Calculated properties

The (11-20) surface of MnSb in P63/mmc (6.0 Å film) was studied in DFT (PBEsol), where its total magnetic moment per atom equals 1.67 μ_B/atom.

A (001) slab of B20 cobalt monogermanide (9.3 Å film) was studied in DFT (r2SCAN), where its total magnetic moment per atom equals 0.35 μ_B/atom.

Within DFT (PBEsol), a (100) slab of iron(III) niobate (FeNbO₄) in Cmmm, no. 65 (13.0 Å film) (remark: not the ground state) is found to have a total magnetic moment per atom of 0.73 μ_B/atom.

LaGdPt₂Bi₂ in P-4m2, no. 115 was studied in DFT (PBEsol), where its total magnetic moment per atom equals 1.17 μ_B/atom.

Within DFT (PBE), a (11-20) slab of TiCrSb₂ in P-3m1, no. 164 (6.1 Å film) is found to have a total magnetic moment per atom of 0.76 μ_B/atom.

Within DFT (PBEsol), a (10-10) slab of CrFeSb₂ in P-3m1, no. 164 (10.2 Å film) is found to have a total magnetic moment per atom of 0.99 μ_B/atom.

Within DFT (PBEsol), CoAg in P4/mmm, no. 123 is found to have a total magnetic moment per atom of 0.87 μ_B/atom.

Within DFT (r2SCAN), TiFeB₂ in Pmn2₁, no. 31 (remark: not the ground state) is found to have a total magnetic moment per atom of 0.47 μ_B/atom.

Within HSEsol, a sheet of CoCl2 in P-3m1 (1 layer) is found to have a total magnetic moment per atom of 1.00 μ_B/atom.

Within DFT (PBEsol), YTi₃O₆ in R3, no. 146 (remark: doubtful: the smearing may have much effect on the result) is found to have a total magnetic moment per atom of 0.00 μ_B/atom.

Within DFT (LDA), the (11-20) surface of NaCrSSe in R3m (5.5 Å film) is found to have a total magnetic moment per atom of 0.75 μ_B/atom.

Within DFT (PBEsol), a (100) slab of ThMn₂Ge₂ in I4/mmm, no. 139 (6.0 Å film) is found to have a total magnetic moment per atom of 0.86 μ_B/atom.

A (111) slab of fcc cobalt (16.1 Å film) was studied in WC, where its total magnetic moment per atom equals 1.64 μ_B/atom.

A (010) film of HfVO4 (about 13 Å thick ({110} on the underlying tetragonal axes), with Se for the outermost O) was studied in DFT (r2SCAN), where its total magnetic moment per atom equals 0.18 μ_B/atom.

A (100) slab of CaMnSi in P4/nmm, no. 129 (9.8 Å film) was studied in DFT (LDA), where its total magnetic moment per atom equals 0.65 μ_B/atom.

rutile vanadium dioxide in P4₂/mnm, no. 136 was studied in revPBE, where its total magnetic moment per atom equals 0.33 μ_B/atom.